β-Si<sub>3</sub>N<sub>4</sub>(0001) with surface densities of 6.0 nm⁻² for NH<sub>2</sub> and 6.0 nm⁻² for NH, band of the twist of BH2 bonded to B and N (one mode per cell) at the reacting site after the step N-H* + B2H6 → N-B2H5* + H2, 1.5 nm² cell / r2SCAN+rVV10 (remark: such values missed their lab check in r2SCAN+rVV10; the product may have lower forms) / harmonic wavenumber 922 cm-1
α-cristobalite SiO2(101) with 4.9 single silanols per nm², band of the Si-O stretch of OH bonded to Si (mixed with the bend of OH bonded to Si; motion of the slab's own bonds; the higher in wavenumber of 2 such; 5 modes per cell) at the reacting site before the step B-O-H* + HfCl4 → B-O-HfCl3* + HCl (earlier: BCl3 binds at O-H and loses Cl as HCl, then H2O replaces the grafted group's Cl with OH, releasing HCl (twice)), 1.6 nm² cell / r2SCAN+rVV10 (remark: such values missed their lab check in r2SCAN+rVV10) / harmonic wavenumber (intensity-weighted mean) 953 cm-1